DFT (LDA) run on Ga2Al2N3Sb (P3m1), P = 5 GPa finished: cell volume per atom = 14 Å^3/atom
DFT-PBEsol run on B3 MgTe, under uniaxial strain of +1% in the [110] direction finished: strain energy per atom = 0.328 meV per atom, uniaxial tensile stress (negative in compression) = 0.322 GPa
DFT (r2SCAN) run on ilmenite-type CaSnO3, under uniaxial strain of -1% in the [11-20] direction finished: lowest zone-center optical phonon frequency (negative if imaginary) = 157.8 cm⁻¹
DFT (r2SCAN) run on orthorhombic MgSiN2 (Pna2_1), +2.25% equibiaxial strain in (100) finished: cell volume per atom = 11 Å^3/atom
MS2 run on VFe2Ga (Fm-3m) finished: cell volume per atom = 11 Å^3/atom
WC run on tantalum iridium silicide TaIrSi (F-43m) finished: hole effective mass mh* harmonically averaged over directions = 0.700 m0
rVV10 run on monoclinic As2Se3 (P2_1/c), under uniaxial strain of -2% in the [001] direction finished: strain energy per atom = 2.280 meV per atom, uniaxial tensile stress (negative in compression) = -1.353 GPa
DFT-PBEsol run on scandium arsenide Sc2As (P4/nmm) finished: E_form = -1.0 eV/atom